Calculated properties

Task: estimate the r2SCAN+rVV10 result for the reaction Si-O + H2 → Si-H + H-O of one molecule with one Si-O bond in SiO2 glass of ordinary density modelled by the bond-switching method (at one 1.62 Å bond picked as typical, with the attacked Si bonded to 4 O, and the leaving O to 2 Si at an angle of 127° to the bond, with the molecule beside it, before it reacts) (remark: the glass is a bond-switching model).
Answer: distance of the departing oxygen atom from the attacked silicon atom 1.62 Å, internuclear distance r between the target silicon and the molecule's hydrogen atom that attacks it 4.38 Å, internuclear distance r between the attacking and transferred H atoms of the molecule 0.74 Å and distance between the leaving-group oxygen and the transferring hydrogen 4.85 Å

Task: estimate the r2SCAN+rVV10 result for the reaction Si-O + HBr → Si-Br + H-O of one molecule with one Si-O bond in BPSG oxide with atomic ratios B/Si = 3/14 and P/Si = 2/14 (simulation cell Si28B6P4O75) (at one 1.62 Å bond picked as typical, with the attacked Si bonded to 4 O, and the leaving O to 2 Si at an angle of 142° to the bond, in the product) (remark: the glass is a bond-switching model; the attacked bond doesn't fully break).
Answer: distance of the departing oxygen atom from the attacked silicon atom 1.82 Å, internuclear distance r between the attacked silicon and the bromine of the attacking molecule 2.38 Å, Br–H distance (Br from the molecule, H the transferred atom) 3.09 Å and distance between the leaving-group oxygen and the transferring hydrogen 1.03 Å

Q: What does r2SCAN+rVV10 give for the reaction Si-O + NH3 → Si-NH2 + H-O of one molecule with one Si-O bond in amorphous Hf2Si2O5N2 network (at one 1.59 Å bond picked as typical, with the attacked Si bonded to 4 O, and the leaving O to 1 Si and 1 Hf at an angle of 129° to the bond, with the molecule beside it, before it reacts) (remark: a learned potential made the glass; other bonds change too)?
A: The distance of the departing oxygen atom from the attacked silicon atom is 1.60 Å, the internuclear distance r between the attacked silicon and the nitrogen of the attacking molecule is 2.97 Å, the N–H distance (N from the molecule, H the transferred atom) is 1.01 Å and the distance between the leaving-group oxygen and the transferring hydrogen is 2.53 Å.

Q: What does r2SCAN+rVV10 give for the reaction Si-O + H2S → Si-SH + H-O of one molecule with one Si-O bond in p-OSG (SiCOH) with 2 CH3 per 3 Si (cell composition Si27C18O45H54) (at one 1.63 Å bond picked as typical, with the attacked Si bonded to 3 O and 1 C, and the leaving O to 2 Si at an angle of 143° to the bond, with the molecule beside it, before it reacts) (remark: the glass is a bond-switching model)?
A: The distance of the departing oxygen atom from the attacked silicon atom is 1.63 Å, the internuclear distance r between the attacked silicon and the sulfur of the attacking molecule is 4.48 Å, the S–H distance (S from the molecule, H the transferred atom) is 1.35 Å and the distance between the leaving-group oxygen and the transferring hydrogen is 4.17 Å.